Computed values

intermetallic Ba₃AgAl₄ (Pmmn) by DFT (r2SCAN) -> interband ε2 (0.5 eV) 27, interband ε2 (0.75 eV) 23, interband ε2 (1 eV) 27, interband ε2 (1.25 eV) 25, interband ε2 (1.5 eV) 20, interband ε2 (2 eV) 17
intermetallic YV₂Ru₂ (I4/mmm) by DFT (r2SCAN) -> interband ε2 (3 eV) 23, interband ε2 (5 eV) 12
ZrCuSi₂ (zirconium copper silicide) (P4/nmm) by DFT (r2SCAN) -> interband ε2 (0.5 eV) 28, interband ε2 (0.75 eV) 22, interband ε2 (1 eV) 24, interband ε2 (1.25 eV) 22, interband ε2 (1.5 eV) 25, interband ε2 (2 eV) 22
intermetallic Y₄PtZn₃ (P4/mmm) by DFT (r2SCAN) -> interband ε2 (3 eV) 11, interband ε2 (5 eV) 6.9
intermetallic Sr₂Pd₂Cu (Immm) by DFT (r2SCAN) -> interband ε2 (3 eV) 8.9, interband ε2 (5 eV) 4.9
Ca₃Ni₂Rh₂As₄ (calcium nickel rhodium arsenide) (P-3m1) by DFT (r2SCAN) -> interband ε2 (0.5 eV) 32, interband ε2 (0.75 eV) 40, interband ε2 (1 eV) 15, interband ε2 (1.25 eV) 6.1, interband ε2 (1.5 eV) 8.5, interband ε2 (2 eV) 12
LaIrGe₂ (lanthanum iridium germanide) (Immm) by DFT (r2SCAN) -> interband ε2 (3 eV) 13, interband ε2 (5 eV) 12
intermetallic Ta₂MoCr (P4/mmm) by DFT (r2SCAN) -> interband ε2 (0.5 eV) 57, interband ε2 (0.75 eV) 56, interband ε2 (1 eV) 40, interband ε2 (1.25 eV) 28, interband ε2 (1.5 eV) 20, interband ε2 (2 eV) 19
ScMgAu6 (C2/m) by DFT (r2SCAN) -> interband ε2 (0.5 eV) 74, interband ε2 (0.75 eV) 43, interband ε2 (1 eV) 34, interband ε2 (1.25 eV) 26, interband ε2 (1.5 eV) 27, interband ε2 (2 eV) 19
Ag2Zn8Al (C2/m) by DFT (r2SCAN) -> interband ε2 (3 eV) 9.6, interband ε2 (5 eV) 2.2
Sr₂RhN₂ (strontium rhodium nitride) (I4/mmm) by DFT (r2SCAN) -> interband ε2 (0.5 eV) 13, interband ε2 (0.75 eV) 3.1, interband ε2 (1 eV) 2.8, interband ε2 (1.25 eV) 2.5, interband ε2 (1.5 eV) 2.4, interband ε2 (2 eV) 5.2
Nb₃GeC (Cmcm) by DFT (r2SCAN) -> interband ε2 (3 eV) 14, interband ε2 (5 eV) 10
intermetallic LaRu (P6₃/mmc) by DFT (r2SCAN) -> interband ε2 (3 eV) 18, interband ε2 (5 eV) 9.0
intermetallic Pd₂AuZn (Fm-3m) by DFT (r2SCAN) -> interband ε2 (0.5 eV) 20, interband ε2 (0.75 eV) 29, interband ε2 (1 eV) 32, interband ε2 (1.25 eV) 31, interband ε2 (1.5 eV) 25, interband ε2 (2 eV) 17
LaPtAs (lanthanum platinum arsenide) (P6₃/mmc) by DFT (r2SCAN) -> interband ε2 (3 eV) 12, interband ε2 (5 eV) 7.1
Mg2Rh9Zn (P4/mmm) by DFT (r2SCAN) -> interband ε2 (3 eV) 11, interband ε2 (5 eV) 6.7
SrPt2ZnIn (I-4m2) by DFT (r2SCAN) -> interband ε2 (0.5 eV) 33, interband ε2 (0.75 eV) 35, interband ε2 (1 eV) 28, interband ε2 (1.25 eV) 17, interband ε2 (1.5 eV) 12, interband ε2 (2 eV) 11
Sc₃BiAsO (P2₁/m) by DFT (r2SCAN) -> interband ε2 (3 eV) 11, interband ε2 (5 eV) 7.6
BaPtIn (C2/m) by DFT (r2SCAN) -> interband ε2 (3 eV) 6.9, interband ε2 (5 eV) 5.0
SrCaGa₂Si₂ (strontium calcium gallium silicide) (P6₃/mmc) by DFT (r2SCAN) -> interband ε2 (0.5 eV) 12, interband ε2 (0.75 eV) 13, interband ε2 (1 eV) 11, interband ε2 (1.25 eV) 8.6, interband ε2 (1.5 eV) 4.4, interband ε2 (2 eV) 5.9
YAu₃Si₂ (yttrium gold silicide) (C2/m) by DFT (r2SCAN) -> interband ε2 (3 eV) 13, interband ε2 (5 eV) 8.3
intermetallic Mg₂IrGa (P6₃/mmc) by DFT (r2SCAN) -> interband ε2 (0.5 eV) 62, interband ε2 (0.75 eV) 25, interband ε2 (1 eV) 16, interband ε2 (1.25 eV) 17, interband ε2 (1.5 eV) 11, interband ε2 (2 eV) 14
intermetallic LaHfPt₂Al (I-4m2) by DFT (r2SCAN) -> interband ε2 (3 eV) 8.7, interband ε2 (5 eV) 7.7
intermetallic AgZn₆Ga (Amm2) by DFT (r2SCAN) -> interband ε2 (3 eV) 11, interband ε2 (5 eV) 2.1